When a (11-20) slab of PtNi3Cu2Al4 in P3m1, No. 156 (6.0 Å thick layer) is calculated with PBEsol, the surface energy γ is 1.70 J/m².

We ran r2SCAN+SOC on a (001) slab of Nb2W in I4/mmm, No. 139 (4.9 Å thick layer) (remark: doubtful) and found that its density of states within about 0.2 eV of the Fermi energy is 1.116 states/eV per atom.

We ran r2SCAN on Ca4TeSF4 in Cmmm and found that its bulk modulus B_0 is 65 GPa.

When Na2BiInSe4 in P2/m is calculated with PET-OMat-S (machine-learned potential), the Hill shear modulus is 20.38 GPa, the Young's modulus E in the Hill approximation is 51.19 GPa and the Poisson's ratio (Voigt–Reuss–Hill average) is 0.256.